First-principles data

Calculations on Ca₄MgTe₄S [Immm, no. 71] with LDA (remark: doubtful: the cell and its end members may not have kept one structure) yield a ΔE_mix vs. Immm Ca₄MgS₅ and Immm Ca₄MgTe₅ of 35.33 meV per atom.